DFT results

Formula  Symmetry  Method  Elastic shear modulus [GPa]  E [GPa]  Poisson's coefficient ν  Volumetric mass density [g/cc]  Bulk modulus of elasticity [GPa]  Universal anisotropy factor AU  experimental value
LiMnO4P  Cmcm  r2SCAN+U  53.4  139  0.30  3.57  113  0.24  LiMnO4P (lithiophilite, Pnma): density 3.5 g/cm³
Fe-Co-Al compound FeCo3Al4  P4/mmm  r2SCAN  119  287  0.21  6.06  162  0.31  -
NO2Sc8  P-3m1  r2SCAN  37.4  96.9  0.29  3.20  74.9  0.54  -
Nb-Ir compound NbIr8  I4/mmm  r2SCAN  217  541  0.25  20.7  355  0.25  -
CsGd2Ag3Se5  Cmcm  r2SCAN+rVV10  22.8  59.0  0.29  6.70  47.7  0.31  -
Ba3O9Sc2Te  P6_3mc  r2SCAN  51.0  133  0.31  5.86  114  1.1  -
calcium titanium oxide (Ca4Ti4O11)  P1  r2SCAN+U  81.8  209  0.28  3.87  154  0.19  -
Mn-Rh-Pd compound MnRhPd6  C2/m  r2SCAN  65.6  175  0.34  11.2  177  0.98  -
silver bismuth sulfide (AgBi2S4)  Fd-3m  r2SCAN+rVV10  12.5  35.1  0.41  6.09  63.9  1.6  -
Ba8As5Te  I-4  r2SCAN+rVV10  17.9  45.6  0.28  5.31  33.9  0.40  -
La-Zn-Bi compound La6ZnBi2  P-62m  r2SCAN+rVV10  22.3  57.3  0.29  7.24  44.8  0.25  -
Mg3MnO4  I4/mmm  r2SCAN+U  111  271  0.22  4.06  163  0.19  -
magnesium chromium selenide (MgCr4Se8)  F-43m  r2SCAN  19.7  52.3  0.33  5.02  51.1  0.32  -
Cu4FeGe2S8Zn  Amm2  r2SCAN  35.9  94.1  0.31  4.37  83.0  0.92  -
Sc-Ru-Au compound Sc3RuAu2  P4/mmm  r2SCAN  45.7  122  0.34  9.53  127  0.08  -
Au2CaCuIn3Y2  Amm2  r2SCAN  41.8  107  0.28  8.45  78.9  0.70  -
copper iron chromium oxide (CuFeCrO4)  P4_122  r2SCAN+U  73.3  193  0.32  5.38  170  0.52  -
Ti6CSb  R-3  r2SCAN  78.3  196  0.25  5.38  133  0.05  -
lithium arsenide (Li3As)  P6_3/mmc  r2SCAN  32.4  75.2  0.16  2.49  36.8  0.47  density 2.42 g/cm³ (hexagonal, calculated density)
zirconium vanadium selenide (Zr3VSe6)  R-3  r2SCAN  44.2  106  0.20  5.78  58.2  0.16  -
Cu2GeTe3  Imm2  r2SCAN+rVV10  25.3  66.4  0.31  6.11  58.5  0.83  Cu2GeTe3 (phase not stated): density 6.13 g/cm³ (300 K)
Ca7N2Si3  P2/m  r2SCAN  38.5  92.9  0.21  2.46  52.3  0.24  -
Bi2ILuO4  P4/mmm  r2SCAN  42.9  108  0.26  8.95  68.3  1.3  -
RbZn4As3  P4/mmm  r2SCAN  21.5  54.4  0.26  5.29  36.7  1.1  -
UAl2  Fd-3m  r2SCAN  25.9  70.3  0.36  8.20  81.2  5.6  density 8.1 g/cm³ (293 K), bulk modulus 83 GPa
AlLiO12P4  Pbcn  r2SCAN  36.1  87.6  0.21  2.53  46.6  0.91  density 2.541 g/cm³ (orthorhombic, single crystal, calculated from X-ray cell)
Ti-Ni-Ga compound TiNi9Ga2  P4/mmm  r2SCAN  96.5  251  0.30  8.87  207  0.80  -
lead selenide (Pb6Se5)  C2/m  r2SCAN+rVV10  17.5  46.0  0.32  8.28  41.6  8.1  -
Mg-Fe-Pd compound Mg2FePd9  P4/mmm  r2SCAN  47.8  130  0.36  9.85  154  1.6  -
Y4IrAl3  Pmm2  r2SCAN  32.2  83.7  0.30  5.44  67.4  1.5  -
AsLa2O2SbZn2  P4mm  r2SCAN  36.3  92.9  0.28  6.54  68.3  0.65  -
As2Ba2Mn2O  C2/m  r2SCAN  33.5  83.3  0.24  5.65  53.7  0.46  -